DFT results

Q: What does HSEsol give for Rh₃La₂Ge [R-3m]?
A: The lowest optical-branch frequency at the BZ center (negative for an imaginary mode) is 83.33 cm-1.

Q: What does r²SCAN give for Sr₅BaSi₂O₁₀ [Fmm2]?
A: The volume per atom is 14.7 Å³ per atom.